{"compound": "added Ru atom in a-Ta₂O₅", "system": "averaged over cells with only the lowest-energy site of each counted", "method": "HSE06 on r2SCAN geometries", "remark": "not checked against measurements; a learned potential made the glass", "E(4+/3+) - E_VBM [eV]": 1.97, "E(3+/2+) - E_VBM [eV]": 2.68, "E(2+/+) - E_VBM [eV]": 3.38, "E(+/0) - E_VBM [eV]": 3.43}